PW91 run on PbCO3, (010) film, about 8 Å thick, with Se for the outermost O finished: electron affinity (EA) = 3.3 eV
GGA-PBE run on GaCuSSe in P3m1, (11-20) surface plane, 5.9 Å slab finished: electron affinity (EA) = 4.5 eV
DFT-LDA run on Na3AsS4 in I-43m, (001) surface plane, 14.0 Å slab finished: electron affinity (EA) = 4.5 eV
GGA-PBE run on BaLaGaO4 in I4mm, (100) surface, 7.9 Å film finished: electron affinity (EA) = 2.3 eV
LAK run on ordered Sn0.25Si0.75 in P3m1, (11-20) surface plane, H-terminated 8.0 Å slab finished: electron affinity (EA) = 2.9 eV
GGA-PBE run on vacancy-ordered double perovskite PtCs2Br6, (110) surface plane, 11.7 Å slab finished: electron affinity (EA) = 4.9 eV
PBE0@PBE run on CaF2 in Pnma, (001) surface, 3.5 Å film finished: electron affinity (EA) = 1.0 eV
rev-vdW-DF2 run on beta-GaS in P6_3/mmc, two-dimensional crystal, 3 layers thick finished: electron affinity (EA) = 4.2 eV
PBE+D3 run on Al5GaSe6, sheet (remark: doubtful) finished: electron affinity (EA) = 3.5 eV
GGA-PBE run on ordered CuIn0.5Al0.5O2 in P-3m1, (11-20) surface plane, 4.7 Å slab finished: electron affinity (EA) = 4.2 eV
HSE06@PBE run on GaTeCl in Pnnm, sheet, 2 layers finished: electron affinity (EA) = 3.9 eV
GGA-PBE run on Pb2SeTe in R-3m, (11-20) surface, 4.5 Å film finished: electron affinity (EA) = 3.5 eV